Calculated properties

## an O vacancy near the interface of SiO2 on the polar faces of 4H-SiC (model 3), 0.6 Å into the amorphous SiO2 from interface 2, the C face, (000-1), of 4H-SiC against SiO2, at a site bonded to 1 C + 1 Si
HSE06 hybrid DFT results
remark: one site in one model; not converged with the cell's size; this method missed its lab check
effective correlation energy U (charge +1): -1.36 eV